a-In–Ga–Zn–O with cation ratio In:Ga:Zn = 4:1:1, Ga atom (bonded to 4 O; to 5 O without the defect; 2.00 Å from the defect) at an O vacancy (charge 0; the missing O was bonded to 1 In and 2 Ga; nearest metals Ga at 1.4 Å, In at 1.9 Å, Ga at 2.0 Å, In at 3.5 Å and In at 3.6 Å) / LAK on r2SCAN geometries (remark: such values missed their lab check; a learned potential made the glass; the sign means little, as η is near 1) / quadrupole coupling C_Q of ⁷¹Ga: -21.1 MHz
beta-Si3N4 (0001) (clean surface), surface Si atom (bonded to 3 N, and to Ru of the adsorbate; 0.1 Å below the adsorbate-free surface's top heavy atom) beside intact adsorbed RuCp2, areal coverage of 0.67 per square nanometer / r2SCAN on r2SCAN+rVV10 geometries (remark: the surface is metastable, as it has a lower form; partly dissociated, with a bond stretched by over 18%) / Bader charge of Si (ground state): 2.46 e / Bader charge of Si (with the core hole, counting its charge): 2.13 e
a-In–Ga–Zn–O with cation ratio In:Ga:Zn = 4:2:3, Zn atom (bonded to 4 O; 3.52 Å from the defect) at an O vacancy holding one H (charge -1; as H on metal; the missing O was bonded to 2 In and 2 Ga; nearest metals In at 1.5 Å, Zn at 1.7 Å, In at 2.3 Å, Ga at 2.8 Å and Ga at 3.7 Å) / LAK on r2SCAN geometries (remark: such values missed their lab check; a learned potential made the glass; metals trap two of the electrons, and in HSE06 such forms are almost never as stable as charge +1) / quadrupole coupling C_Q of ⁶⁷Zn: -22.1 MHz
a-In–Ga–Zn–O with cation ratio In:Ga:Zn = 2:1:1, O atom (bonded to 4 In at 2.15 to 2.27 Å), pristine, quenched model 7 / HSE06 on r2SCAN geometries (remark: such values missed their lab check; a learned potential made the glass) / quadrupole coupling C_Q of ¹⁷O: -3.14 MHz
the gas-phase ion-pair formation e⁻ + GaMe3(OMe2) → GaMe2(OMe2)⁺ + CH3⁻ + e⁻ / B2GP-PLYP-D3(BJ)//ωB97X-D3(BJ) (remark: not checked against measurements) / thermochemical threshold energy at 0 K: 8.13 eV
amorphous MoO3 with 4.1 OH/nm² (model of the native oxide on Mo), reaction MoCl5 → MoCl4* + Cl*, 1.46 nm² surface unit cell, gas-phase pressure of 10 Pa / transition-state theory on rev-vdW-DF2//r2SCAN+rVV10 (remark: this method missed its lab check on sticking probabilities; an upper limit; from a constrained structure, not a true saddle; its electronic state is in doubt; one patch of a glass that a learned potential made; the product can fall back, so it assumes a further step that takes 1 s; with estimated vibrations) / log10 of the net rate per site in s⁻¹, ignoring competing reactions (150 °C): -3.1 / log10 of the net rate per site in s⁻¹, ignoring competing reactions (250 °C): -5.1 / log10 of the net rate per site in s⁻¹, ignoring competing reactions (350 °C): -6.5 / log10 of the net rate per site in s⁻¹, ignoring competing reactions (450 °C): -7.5
the reaction BN* → B* + N* on Al-terminated Al3Ti(110) / harmonic transition-state theory on r2SCAN+rVV10//rev-vdW-DF2 (remark: the same calculation in rev-vdW-DF2 missed its lab check on barriers) / log10 of the forward rate constant in s⁻¹ (200 °C): 0.0 / log10 of the forward rate constant in s⁻¹ (300 °C): 2.2 / log10 of the forward rate constant in s⁻¹ (400 °C): 3.7
tin-doped R3m InGaZnO4 with a dopant concentration of 1.4×10²¹ cm⁻³ (11.1% of the gallium sites), crystal with separate Ga and Zn layers, neutral dopants in a periodic supercell, undoped r2SCAN lattice parameters, without SOC / HSE06 on r2SCAN geometries (remark: not checked against measurements) / Fermi level above the conduction band edge: 1.319 eV
gaseous CoCl2(NH2)⁺, sextet, cation of: amidodichlorocobalt / ωB97X-D3(BJ) / Co-Cl distance (center to ligand): 2.043 Å / Co-N distance: 1.989 Å / Cl-Co-Cl angle: 139 degrees / Cl-Co-N angle: 111 degrees
gaseous SeF3, name: selenium trifluoride / binary-encounter-Bethe (BEB) theory on Hartree-Fock orbitals with an ωB97M-V threshold (remark: not checked against measurements) / electron-impact ionization rate coefficient (Maxwellian electrons, kT = 2 eV): 2.9e-17 m³/s / electron-impact ionization rate coefficient (Maxwellian electrons, kT = 3 eV): 3.4e-16 m³/s / electron-impact ionization rate coefficient (Maxwellian electrons, kT = 5 eV): 3.2e-15 m³/s / electron-impact ionization rate coefficient (Maxwellian electrons, kT = 10 eV): 2.4e-14 m³/s
gaseous Mg(tBu)Cl, name: (tert-butyl)chloromagnesium / binary-encounter-Bethe (BEB) theory on Hartree-Fock orbitals with an ωB97M-V threshold (remark: not checked against measurements) / total electron-impact ionization cross section at 70 eV: 16.8 Å² / total electron-impact ionization cross section at 100 eV: 16.1 Å² / total electron-impact ionization cross section at 200 eV: 12.4 Å² / total electron-impact ionization cross section at 500 eV: 7.12 Å² / total electron-impact ionization cross section at 1000 eV: 4.27 Å²
quartz (silicon(IV) oxide) (P3221, No. 154), Si-site Al neighboring an interstitial H atom, charge -1, spin 1/2, about C1 symmetry, nucleus: Si with 4 O at 1.57 to 1.63 Å, 3.52 Å from the atom with the most spin / hybrid DFT (HSE06) (remark: this charge is never the stable one) / net spin on the atom (in its Voronoi cell): 0.003 electrons / net s spin on the atom (in its PAW sphere): 0.001 electrons / net p spin on the atom (in its PAW sphere): 0.001 electrons / net d spin on the atom (in its PAW sphere): 0.001 electrons
Cu(100)-supported Au2 cluster, most stable flat-lying geometry / r2SCAN+rVV10 / shortest Au-Au distance within the cluster: 2.76 Å / shortest distance to a surface Cu atom: 2.52 Å / net Bader charge on the cluster: -0.70 e / net Hirshfeld spin moment on the cluster: 0.0 μB / adhesion energy against the free cluster frozen in this shape (positive if bound): 5.58 eV
gaseous Hf(NMe2)(OMe), name: (dimethylamido)(methoxo)hafnium / B2GP-PLYP-D3(BJ)//ωB97X-D3(BJ) (remark: not checked against measurements; more diffuse functions might bind the anion more) / adiabatic electron affinity: 0.03 eV / anion vertical detachment energy: 0.19 eV
low-density amorphous InGaZnO4 (5.24 g/cm³), O atom (bonded to 2 Ga and 1 Zn; 3.89 Å from the defect) at interstitial H (charge -1; as a hydroxyl; nearest metals Zn at 2.3 Å, Zn at 2.6 Å, In at 2.9 Å, In at 3.0 Å and In at 3.3 Å) / LAK on r2SCAN geometries (remark: such values missed their lab check; a learned potential made the glass; metals trap two of the electrons, and in HSE06 such forms are almost never as stable as charge +1) / quadrupole coupling C_Q of ¹⁷O: 4.04 MHz
amorphous indium zinc oxide with an atomic In:Zn ratio of 1:3, O atom (bonded to 4 Zn; 2.54 Å from the defect) at an O vacancy holding one H (charge -1; as H on metal; the missing O was bonded to 4 Zn; nearest metals Zn at 1.3 Å, Zn at 1.7 Å, Zn at 1.7 Å, Zn at 2.8 Å and In at 3.3 Å) / DFT (r2SCAN) (remark: such values missed their lab check; a learned potential made the glass; it may ionize in a larger cell; metals trap two of the electrons, and in HSE06 such forms are almost never as stable as charge +1; includes a lasting rearrangement of the glass) / quadrupole coupling C_Q of ¹⁷O: -1.74 MHz / field-gradient asymmetry η: 0.49